1. GaPO4 (gallium phosphate) [Cmcm, No. 63]: r²SCAN formation energy -2.2 eV per atom [measured: GaPO4 (trigonal, P3121): formation enthalpy -1413 kJ/mol, or -2.441 eV/atom]
2. TaFe3 [P4/mmm]: r²SCAN formation energy 0.0 eV per atom
3. Si3BP5 [P222, No. 16]: r2SCAN+rVV10 formation energy -0.2 eV per atom
4. IrGaScFeO6 [P31m, No. 157]: r²SCAN formation energy -2.0 eV per atom
5. ZnSbCl7 [P-1]: r2SCAN+rVV10 formation energy -1.1 eV per atom
6. anatase TiO2 [I41/amd]: r²SCAN formation energy -3.3 eV per atom [measured: formation enthalpy -939.7 kJ/mol (anatase, 298 K)]
7. GaMnSi [P4/nmm, No. 129]: r²SCAN formation energy -0.2 eV per atom
8. Co4MnDy [P63mc, No. 186]: r²SCAN formation energy -0.1 eV per atom
9. Cu4BaK2F16 [P422, No. 89]: r²SCAN formation energy -2.2 eV per atom
10. Sc4As2S3 [I4/mmm, No. 139]: r2SCAN+rVV10 formation energy -1.8 eV per atom
11. perovskite potassium nickel trifluoride [Pm-3m, No. 221]: HSE06 formation energy -2.7 eV per atom
12. GeS2 (germanium disulfide) [P-3m1, No. 164]: r²SCAN formation energy -0.3 eV per atom [measured: GeS2 (phase not stated): formation enthalpy -125.4 kJ/mol (298 K)]
13. ScNiSe [Pnma, No. 62]: r2SCAN+rVV10 formation energy -0.9 eV per atom
14. Nb2NiF12 [R-3, No. 148]: r2SCAN+U+rVV10 formation energy -3.2 eV per atom
15. BiVO4 [P21/c]: r²SCAN formation energy -2.1 eV per atom
16. Al3BiTe6 [P-1, No. 2]: r2SCAN+rVV10 formation energy -0.4 eV per atom
17. AuPdZrYBa [C2/m, No. 12]: r²SCAN formation energy -0.4 eV per atom
18. Fe12MgLi11Se12S12 [C2, No. 5]: r2SCAN+rVV10 formation energy -0.8 eV per atom
19. pentlandite-type Co9Se8: r²SCAN formation energy -0.2 eV per atom [measured: formation enthalpy -617.6 kJ/mol (298.15 K, direct synthesis calorimetry)]
20. Hf2MnZn3 [P63/mmc]: r²SCAN formation energy -0.3 eV per atom
21. Zn2MnHf [P3m1, No. 156]: r²SCAN formation energy -0.2 eV per atom
22. Th2PON [P3m1, No. 156]: r2SCAN+rVV10 formation energy -2.6 eV per atom
23. SnCrSrAs2 [R-3m, No. 166]: r²SCAN formation energy -0.7 eV per atom
24. SrRbCsSi4 [P21, No. 4]: r²SCAN formation energy -0.2 eV per atom
25. WInN3 [Cmme, No. 67]: r2SCANh formation energy -0.2 eV per atom
26. Ti2ZrN4 [Pnma, No. 62]: r²SCAN formation energy -1.7 eV per atom
27. VTiAgO5 [Cc, No. 9]: r²SCAN formation energy -2.4 eV per atom
28. Fe5Si2S [R-3m, No. 166]: r²SCAN formation energy -0.2 eV per atom
29. RhLa2Se [P63/mmc, No. 194]: r²SCAN formation energy -1.3 eV per atom
30. CoInSn2 [Immm]: r²SCAN formation energy 0.1 eV per atom
31. Rh2CoSe4 [Fd-3m, No. 227]: r²SCAN formation energy -0.5 eV per atom
32. Sr3Er2Ru12O36 [R-3m]: r²SCAN formation energy -1.6 eV per atom